{"formula": "Ta₂Ni₉Zn", "sg": "I4/mmm", "xc": "DFT-r2SCAN", "remark": "the magnetic order is undecided", "total magnetic moment per atom [μB per atom]": 0.02}
{"formula": "PrAuSn", "sg": "P63mc", "xc": "DFT-r2SCAN", "remark": "4f moments left out", "total magnetic moment per atom [μB per atom]": 0.00}